DFT results

When the TiF₄/α-Al₂O₃(0001) adsorption system, fluorinated surface with 15.3 bridging fluorine atoms/nm² (coverage 0.73 per nm², intact) is calculated with r²SCAN+rVV10 (remark: not checked against measurements), the adsorption energy, defined as E(adsorbate/surface) − E(surface) − E(free adsorbate) is -0.30 eV. When the aqueous-phase scission of the Si-O linkage by H₃PO₄ in the Si(OSiH₃)(CH₃)₂-OSiH₃ cluster representing a low-κ SiCOH dielectric (3 further explicit waters, etchant at 1 mol/L, direct path with no adduct) is calculated with LC-ωPBE-D3(BJ)/SMD//B3LYP-D4 (remark: this method missed its lab check), the ΔG(separated reactants → reactant complex) at 25 °C is 29.5 kJ/mol, the activation free energy with respect to the isolated reactants at 25 °C (Si–O scission with new Si–O bond formation and 4 H transfers) is 91.7 kJ/mol and the ΔG of the product complex vs. separated reactants (25 °C) is 17.8 kJ/mol. When a Be dopant on an Al site (Be_Al) in AlAs (charge -1, no free-carrier scattering) is calculated with PBEsol (partly with r²SCAN force constants) + T-matrix and Boltzmann transport (remark: the same calculation in r2SCAN missed its lab check on dopants that give free carriers; the defect's scattering is probably a little low), the defect density required to reduce the lattice thermal conductivity by 10% at 300 K is 4.2e+19 cm^-3 and the defect density required to reduce the lattice thermal conductivity by 50% at 300 K is 7.2e+20 cm^-3. When the aqueous-phase deprotonation [Au(NH₃)₂(H₂O)₂]³⁺ → [Au(NH₃)₂(OH)(H₂O)]²⁺ + H⁺ is calculated with ωB97M-V/SMD//B3LYP-D4 with 12 explicit outer waters (remark: this method missed its lab check; the method's mean absolute error on like measurements is 1.6 log units; a structure keeps a stray imaginary mode), the acidity constant pK_a at 25 °C is -1.3 and the standard molar Gibbs energy of reaction at 25 °C is -7.6 kJ/mol.